Computed values

We ran DFT-r2SCAN on regular network Si-O bond near the interface of a-SiO$_2$ with an a-La$_2$O$_3$ overlayer (2.7 Å into the amorphous SiO2 from interface 1, total charge 0, reaction: Si-O + a free H atom → Si• + H-O) (remark: one path at one site in one model; an end point may not be fully relaxed; may include a change elsewhere in the stack; more than one step, with one saddle converged; the path dips below its start; not checked against measurements) and found that its E$_a$ (forward) is 0.12 eV.

When the aqueous cleavage of the Si-O bond of SiH(OH)2-OSiH3 (a cluster model of hydrogen silsesquioxane) by water (3 further explicit waters, in pure water, associative path) is calculated with PBE0-D3(BJ)/SMD//B3LYP-D4 (remark: this method missed its lab check; the change with temperature is unreliable), the common logarithm of the transition-state theory (TST) rate per bond per second in pure water at 80 °C is 0.2 and the common logarithm of the transition-state theory (TST) rate per bond per second in pure water at 160 °C is 0.9.

When the 4H polytype of SiC (P6₃mc) with bismuth substituted for 2.08% of its carbon atoms (1.0×10²¹ dopants per cm³) (periodic array of neutral dopants, site beside 4 Si (hexagonal), at the undoped r2SCAN lattice, site symmetry 3m) is calculated with DFT-r2SCAN (remark: the same calculation in HSE06 missed its lab check; another form is close in energy, and other methods may prefer it), the spin-orbit correction to the optical effective mass m*$_{opt}$ in a rigid-band model of the pristine host at equal electron density is 0.0 %.

We ran DFT-r2SCAN on amorphous In$_2$O$_3$ containing an F_i defect (q = -1, In–F–In bridging fluoride, bond lengths 2.11 and 2.28 Å) (remark: a learned potential made the glass) and found that its highest harmonic vibrational frequency of the defect atoms (host fixed) is 400 cm⁻¹ and its Bader charge of that F is -0.81 e.

We ran CCSD(T)//PBE0-D3(BJ) on the gas-phase reaction SiBr3 → SiBr2 + Br and found that its BDE at 298 K is 205.7 kJ mol⁻¹.

When an In–C defect pair ($\mathrm{In_{Si}}$–$\mathrm{C_{Si}}$) in diamond cubic Si (charge -1, C3v symmetry, local vibrational mode: the 2nd highest of 2) is calculated with DFT-r2SCAN, the harmonic vibrational frequency is 534 cm⁻¹ and the harmonic mode frequency ω (64-site supercell, Brillouin zone sampled at one point) is 541 cm⁻¹.

We ran r2SCAN-D4//ωB97X-D3(BJ) on the gas-phase ion-pair formation e⁻ + PdI2 → PdI⁺ + I⁻ + e⁻ (remark: not checked against measurements; a ground state's spin is unsure) and found that its thermochemical onset at 0 K is 7.47 eV.

When CrB-type HfAl (Cmcm) is calculated with LAK (remark: not checked against measurements), the ρλ along the a axis at constant λ is 7.08 ×10⁻¹⁶ Ω m², the product of bulk resistivity and electron mean free path for current along b, with constant mean free path is 21.1 ×10⁻¹⁶ Ω m², the ρλ along the c axis at constant λ is 19.6 ×10⁻¹⁶ Ω m² and the product of bulk resistivity and electron mean free path, averaged over current directions, with constant mean free path is 12.5 ×10⁻¹⁶ Ω m².

When a Zn atom (neighbours O at 1.87, 1.92, 1.94 and 2.13 Å; nearest metal Zn at 3.05 Å) in amorphous InGaZnO4 (defect-free, quenched sample 8) is calculated with r2SCAN ΔSCF (remark: not checked against measurements; a learned potential made the glass), the Zn 2p chemical shift in binding energy, referenced to the average of all Zn sites in the defect-free film is -0.47 eV.

We ran DFT-r2SCAN on O interstitial in amorphous In-Ga-Zn-O (In:Ga:Zn = 1:3:6) (at a site where it rests at charge 0 as a peroxide ion, with O bonded to Ga at 1.93 Å, Ga at 1.95 Å, and O bonded to Zn at 1.97 Å, Zn at 2.05 Å, Fermi level at the conduction band minimum, against ½O2) (remark: a learned potential made the glass; not checked against measurements, and a related check on crystals missed; a single hole may be bound too weakly; one site in one model; includes a lasting rearrangement of the glass) and found that its formation energy at charge -1 is -0.27 eV.

When substitutional Ni on the Si site in 4H-SiC (4H polytype, charge +1, spin 1/2, on the hexagonal site of Si, about Cs symmetry, nucleus: Ni with 4 C at 1.92 to 1.94 Å, part of the defect and with the most spin) is calculated with DD-PBE0 on HSE06 geometries (remark: not checked against measurements), the ⁶¹Ni quadrupole coupling constant is -39.1 MHz.

When COH(ads) on Al$_3$Ta(110) with Al termination is calculated with optB88-vdW//rev-vdW-DF2 (remark: the same calculation in rev-vdW-DF2 missed its lab check), the formation energy E$_f$ with respect to gaseous CH$_4$, H$_2$O and H$_2$ is 2.33 eV.

When thermal ALD of rhodium on Rh(111) with [RhCl(PF3)2]2 as the precursor and CH3OH as the co-reactant (doses: 10 Pa for 2 s then 100 Pa for 10 s, with 5 s purges) is calculated with a mean-field microkinetic model on RPBE//rev-vdW-DF2 (worse than guessing on published processes) (remark: this model missed its lab check; unlimited, CVD-like growth from an endless supply of gas), the net per-cycle Rh growth at 300 °C is 0.73 atoms/nm² and the net per-cycle Rh growth at 400 °C is 10 atoms/nm².

We ran ωB97M-V//ωB97X-D3(BJ) on gaseous MoMeCl⁻ (sextet, anion of: chloro(methyl)molybdenum) and found that its electronic energy of the quartet relative to the sextet is 0.45 eV.

When a C atom (bonded to 3 H and C) of gaseous dicarbonyl(cyclopentadienyl)(ethyl)ruthenium (RuCpEt(CO)2) (isolated molecule) is calculated with PBEsol ΔSCF on r2SCAN+rVV10 geometries (remark: its lab check passed, but lacked some of these elements), the C 1s ionization potential (IP, relative to vacuum, aligned to one experimental line) is 290.16 eV and the C 1s BE shift from C with 4 bonded H neighbors in CH$_4$ vapor is -0.68 eV.

We ran B2GP-PLYP-D3(BJ)//ωB97X-D3(BJ) on the gas-phase dissociative ionization e⁻ + AlMe(Me-amd) → Al(Me-amd)⁺ + CH3 + 2 e⁻ (Me-amd: N,N'-dimethylacetamidinato) (remark: not checked against measurements) and found that its thermochemical onset at 0 K is 8.49 eV.